When ScSbSe3 [R3m] is calculated with HSE06, the calculated band-gap energy is 1.14 eV.
We ran HSE06 on monoclinic Ba2 Cr1 O5 [C2/m] and found that its calculated band-gap energy is 2.35 eV.